Simulation summary

VAs2O7 (P21) by r²SCAN+U → stiffness matrix element C11 155 GPa, stiffness matrix element C12 37.8 GPa, stiffness matrix element C13 45.4 GPa, stiffness matrix element C22 82.3 GPa, stiffness matrix element C23 54.5 GPa, stiffness matrix element C33 82.3 GPa